Ce-doped InGaZnO4 (R3m, 6.25% of Ga sites, 7.7×10²⁰ cm⁻³), ordered uncharged dopants in a crystal with separate gallium and zinc layers, r2SCAN-optimized lattice of the undoped material, spin-orbit effects ignored by LAK on r²SCAN geometries (remark: not checked against measurements; its carriers are neither clearly free nor bound; the conduction band edge is ill-defined) -> doping-induced shift of the lowest sublevel of the split conduction band edge (majority spin) 0.054 eV, spectral weight of the lowest majority-spin level of the split conduction band minimum 84 %, doping-induced shift of the second-lowest majority-spin CBM sublevel 0.603 eV, majority-spin spectral weight of the second-lowest split conduction-band-edge level 11 %
beta-Ga2O3 [C2/m], Os on Ga's site, on the Ga site with 6 O neighbours at a mean 2.00 Å, net spin 2 μB at charge +1 and 1 μB at charge 0 by DFT-HSE06 (remark: the host also self-traps holes; such barriers missed their lab check, and real ones can be far lower) -> classical activation energy for hole capture at charge 0, from the CC diagram 2.06 eV, Marcus barrier for valence-band hole capture by the 0 charge state 2.08 eV
protonolysis reaction RuHCl(CO)3(g) + H2(g) → RuH2(CO)3(g) + HCl(g) by collision-limit rate theory on PBE0-D3(BJ)//ωB97X-D3(BJ) (remark: the same calculation in ωB97M-V missed its lab check on rates; no saddle was found, and the real rate may be far lower) -> upper-bound log₁₀[k∞(100 °C)/(cm³ molec⁻¹ s⁻¹)] -18.8, upper-bound log₁₀[k∞(200 °C)/(cm³ molec⁻¹ s⁻¹)] -16.5, upper-bound log₁₀[k∞(300 °C)/(cm³ molec⁻¹ s⁻¹)] -14.9, upper-bound log₁₀[k∞(400 °C)/(cm³ molec⁻¹ s⁻¹)] -13.9
a single Ti adatom on Ir(110) by r²SCAN+rVV10 (remark: this method missed its lab check on barriers; the program warned about an electronic state; the slab's magnetism may be an artefact) -> Ea for hopping along the fast-diffusion direction 0.425 eV, hopping diffusion barrier E_hop along the next-easiest direction after the easiest 1.458 eV, exchange-mechanism migration barrier of the adatom at the surface 0.842 eV
dissociation of adsorbed SiF2I into adsorbed SiFI and F on Mo/Si-terminated tetragonal MoSi2(110) by optB88-vdW//rev-vdW-DF2 (remark: not checked against measurements) -> reaction energy with each species adsorbed separately 0.87 eV
ruthenium aluminide (RuAl) [Pm-3m, No. 221], substitutional Ni on the Al site at the [001](110) unstable stacking fault by RPBE on r²SCAN geometries (remark: not checked against measurements; the reference site may not be converged; this method finds another magnetic state; the straight path's top, though a path that relaxes sideways is lower) -> E_seg at the near-fault site favoured by r2SCAN but not by this method, negative for binding 0.002 eV
a-InGaO (In:Ga = 2:1), O atom (bonded to 2 In and 1 Ga; 2.92 Å from the defect) at an O vacancy with one H 2.6 Å away (charge -1; as H on metal; the missing O was bonded to 3 In and 1 Ga; the metals nearest to the vacant site are In at 1.7 Å, Ga at 2.2 Å, In at 2.2 Å, Ga at 2.5 Å and Ga at 3.5 Å) by HSE06 on r²SCAN geometries (remark: such values missed their lab check; a learned potential made the glass; metals trap two of the electrons, and in HSE06 such forms are almost never as stable as charge +1) -> ¹⁷O C_Q 3.71 MHz
vapor-phase conversion of RhCl(CO)2 into RhHBrCl(CO)2 via HBr oxidative addition by ωB97X-D3(BJ) -> Hirshfeld charge at the Rh center of the product 0.32 e
initially bare CoSi2(111), ending in a Si-Co-Si trilayer, after adsorbing 8.2 S per nm², removal of one surface atom as Co(g), 1.10 nm² cell by rev-vdW-DF2//r²SCAN+rVV10 (remark: not checked against measurements; a rebuilt layer, which a real surface needn't reach; an upper bound) -> lowest-energy removal cost among the sites examined, any ligands taken off the surface 6.40 eV
pristine rutile GeO2(110) after substitution of 2 Cl for each of 3.7 O/nm², removal of one surface atom as GeCl4(g), 1.07 nm² supercell by RPBE//r²SCAN+rVV10 (remark: not checked against measurements; an upper bound; sensitive to the slab's thickness) -> lowest-energy removal cost among the sites examined, any ligands taken off the surface -1.93 eV
the reaction chd* → cyclo[CH2CHCHCHCHCH]* + H* on Mo(110) precovered with 3.6 PF3 per nm², 1.12 nm² cell, chd: 1,3-cyclohexadiene by r²SCAN+rVV10//rev-vdW-DF2 (remark: the same calculation in rev-vdW-DF2 missed its lab check on clean surfaces' barriers; any barrier to entering the layer is left out) -> ETS relative to the gas-phase reactant -2.86 eV
gaseous SnHBr2, name: dibromohydridotin by binary-encounter-Bethe (BEB) theory on Hartree-Fock orbitals with an ωB97M-V threshold (remark: this method missed its lab check) -> maximum total electron-impact ionization cross section 12.2 Å²
isolated O adatom on Rh(110) by transition-state theory on r²SCAN+rVV10 with PBEsol's prefactor (remark: this method missed its lab check on barriers; the slab's magnetism may be an artefact) -> hopping rate per path in the easiest direction at 25 °C 5000 s⁻¹, hopping rate per path in the easiest direction at 100 °C 350000 s⁻¹, hopping rate per path in the easiest direction at 250 °C 4.6e+07 s⁻¹, hopping rate per path in the easiest direction at 400 °C 6.9e+08 s⁻¹
gas-phase dissociative ionization e⁻ + Zr(OMe)4(NHMe2) → Zr(OMe)3(NHMe2) + OCH3⁺ (rearranged) + 2 e⁻ by ωB97M-V//ωB97X-D3(BJ) (remark: not checked against measurements) -> 0 K thermochemical limit for the reaction 12.00 eV
ruthenium metal (Ru) [P63/mmc, No. 194], random substitution of ruthenium by tungsten, 6.2 defects per 100 lattice sites by r²SCAN on PBEsol geometries -> Fermi-level DOS per atom 0.74 states/(eV atom)
reactant complex of the gas-phase protolysis Rh(Me-amd)(CO)2 + N2H4 → Rh(NH2NH)(CO)2 + HMe-amd, singlet; HMe-amd: N,N'-dimethylacetamidine, Me-amd: N,N'-dimethylacetamidinate by ωB97X-D3(BJ) -> Rh–N distance (bond broken in the reaction) 2.08 Å, MBO of the Rh–N bond that breaks in the reaction 0.44, H–N distance (bond broken in the reaction) 1.05 Å, MBO of the H–N bond that breaks in the reaction 0.89, Rh-N internuclear distance for the bond formed in going from reactants to products 2.12 Å, Mayer bond index of the Rh-N bond that the reaction creates 0.48
isolated Ni adatom at the A-type step (square microfacet) of Re(0001) by r²SCAN+rVV10 -> nearest-neighbour distance to Re at the foot of the step 2.45 Å, q_Bader at the step foot -0.16 e, Hirshfeld local magnetic moment magnitude at the bottom of the step 0.00 μB
wurtzite ZnO [P63mc], Mn on Zn's site, charge +1, 4 unpaired electrons, no free-carrier scattering, 1e20 defects/cm³, averaged over directions by HSE06 (partly with r²SCAN force constants) + T-matrix and Boltzmann transport (remark: the same calculation in r2SCAN missed its lab check on dopants that give free carriers; the defect's scattering is probably a little low; leaves out scattering by the defect's spin or reorientation; from a small supercell, whose images affect the defect strongly) -> phonon thermal conductivity degradation (T = 300 K) 29 %, extra thermal resistivity at T = 300 K 7.6 m K/kW
W occupying Al sites at the coincidence-lattice interface of Al3Sc(111) against N-terminated TiN(111), 1 solute per 0.87 nm², 1:4 surface unit cell match, twist angle 0°, TiN strain -3.4% and -3.4% by DFT-r2SCAN (remark: not checked against measurements; an idealized interface, with no sites tried inside the TiN; a lower, rearranged form isn't counted) -> solute segregation energy to the energetically preferred site from a substitutional site in bulk Al3Sc (negative if bound) -0.12 eV
niobium mononitride (NbN) [Fm-3m, No. 225], under (110)[001] shear, all other stress components relaxed by DFT-r2SCAN (remark: in r2SCAN the structure is unstable, or nearly so, even before it's strained) -> relative volume change at 1.4% shear strain 0.0 %, relative volume change at 3.5% shear strain 0.0 %, relative volume change at 7% shear strain 0.0 %, relative volume change at 10.5% shear strain 0.0 %, relative volume change at 14% shear strain 0.1 %, relative volume change at 14.9% shear strain 0.1 %
bare Ag(111) surface, ordered monolayer of the sulfonic acid C4H10O3S (R-SO3H → RSO3* + ½ H2, R = butyl), grafting density 3.47 molecules/nm², 1 per simulation cell by rev-vdW-DF2 (remark: this kind of calculation missed its lab check) -> monolayer thickness (top atom of the uncoated surface to top atom of the molecules, excluding H) 5.0 Å
bare (001) surface of C54-TiSi2, C atom (in C3CoO3; bonded to O and Co, and to Si and Ti of the surface) of reacted Co(CO)3(NO) (split into C3CoO3 (on Si and Ti), N (on Si and Ti) and O (on Si and Ti)), coverage 0.64 × 10¹⁴ cm⁻² by r²SCAN+rVV10 (remark: the thin slab distorts; the surface is metastable, as it has a lower form; other products may be lower) -> C–O bond length 1.23 Å, C–Co bond length 1.90 Å, C–Si bond length to the surface 1.97 Å, C–Ti bond length to the surface 2.26 Å, z − z(top heavy atom of the adsorbate-free surface) 1.6 Å
wurtzite gallium(III) nitride [P63mc, No. 186], Ca substituting for Ga complexed with Cd substituting for Ga (Ca_Ga–Cd_Ga), total magnetic moment 1 μB for q = +1 and 0 μB for q = 0 by DD-r²SCAN (remark: the spin is unsure; may be a broken-symmetry spin state; such values missed their lab check) -> effective phonon energy ħΩ in charge state +1, along the +1/0 configuration coordinate 30 meV, relaxation energy in charge state 0, from the equilibrium geometry of charge state +1 0.42 eV, Huang–Rhys factor S for relaxation in charge state 0 from the geometry of charge state +1 9.2, effective phonon energy ħΩ in charge state 0, along the +1/0 configuration coordinate 36 meV, full width at half maximum of the emission band at 0 K for electron capture at charge +1 0.37 eV
HZO (HfZrO4) [Pc, No. 7], W substituting for Hf complexed with a Zr monovacancy (W_Hf–V_Zr), polar orthorhombic phase, Hf and Zr in alternate (001) planes, charge 0, atom: W with 7 O at 1.77 to 2.21 Å, part of the defect by PBEsol ΔSCF on r²SCAN geometries (remark: such values missed their lab check, which had only other elements) -> W 4f core-level binding energy shift relative to substitutional W on the Hf site in charge state +2 -0.45 eV
2H-WSe2 (P63/mmc) with Br on 6.25% of the Se sites (2.0×10²¹ cm⁻³), bulk layered crystal, periodic array of neutral dopants, at the undoped r2SCAN+rVV10 lattice, no spin-orbit coupling by TASK on r²SCAN+rVV10 geometries (remark: the same calculation in HSE06 missed its lab check; the band is ill-defined at some k-points; the mass is rough, as the band is strongly mixed; the sampled k-points may miss some valleys) -> electron conductivity effective mass 0.769 m₀, unscreened plasma energy ħω_p 1.90 eV
oxygen vacancy (V_O) close to the interface between amorphous La2O3 and amorphous HfO2, 5.4 Å deep in the a-HfO2 layer measured from interface 1, bonded to 3 Hf by DFT-r2SCAN (remark: one site in one model; the glass itself may hold the carrier; not converged with the cell's size; a lower structure may be missing; the same calculation in HSE06 missed its lab check) -> (+2/0) charge transition level above the VBM of amorphous La2O3 3.18 eV
SiO2(0001) (α-quartz, 9.7 geminal SiOH/nm²), ordered monolayer of the aminosilane C10H16F9NSi (O-H* + R-SiMe2(NMe2) → O-SiMe2R* + HNMe2, R = 1H,1H,2H,2H-perfluorohexyl), grafting density 2.44 molecules/nm², 2 per simulation cell by optB88-vdW on rev-vdW-DF2 geometries (remark: this kind of calculation missed its lab check; such changes were mostly too negative) -> coating-induced work function change Δφ from the vacuum level shift under flat-band conditions -0.02 eV
amorphous InGaZnO4 surface with 6.9 OH groups per nm², band of the O-H stretch of hydrogen-bonded OH bonded to Ga and In (one mode per cell) at the reacting site after the step O-AlCl2* + H2O → O-AlCl(OH)* + HCl (earlier: AlCl3 monomer binds at O-H and loses Cl as HCl), 1.2 nm² surface cell by rev-vdW-DF2 (remark: one small patch, and a learned potential made the glass; the product may have lower forms) -> mean bond length ⟨r⟩ of the stretching bonds 1.002 Å
amorphous 2:1:1 indium-gallium-zinc oxide, 12 non-hydroxyl O atoms (those within 4 Å of the defect) at interstitial H (charge +1; as a hydroxyl; nearest metals In at 2.5 Å, In at 2.5 Å, Ga at 2.5 Å, Ga at 2.5 Å and In at 2.9 Å) by DFT-r2SCAN (remark: not checked against measurements; a learned potential made the glass; without the cell's charged background, about 0.2 eV higher per unit of positive charge) -> average O 1s XPS binding-energy shift (initial-state approximation, referenced to the same atoms without the defect) 0.11 eV
MgCl2 on PtS2 in antiparallel AbC CbA stacking, site order bottom to top, uppercase = anion, coherently strained layers by HSE06-D3(BJ) on r²SCAN+rVV10 geometries (remark: not checked against measurements; sensitive to the layer spacing, which this method didn't relax) -> energy difference relative to the AbC AcB stacking configuration 82.35 meV per unit cell
insertion channel of the gas-phase SiHCl + GeH4 reaction leading to GeH3SiH2Cl by PBE0-D3(BJ)//ωB97X-D3(BJ) (remark: the same calculation in ωB97M-V missed its lab check on activation energies; a lower saddle may exist) -> enthalpy barrier at 298 K with respect to the free reactants on the singlet potential energy surface -13.4 kJ mol⁻¹
the gas-phase dissociative electron attachment e⁻ + CrCp(CO)2(NO) → CrCp(CO)2 + NO⁻ by B2GP-PLYP-D3(BJ)//ωB97X-D3(BJ) (remark: not checked against measurements; the double hybrid and the other functionals disagree; spin-contaminated) -> 0 K thermochemical limit for the reaction 4.51 eV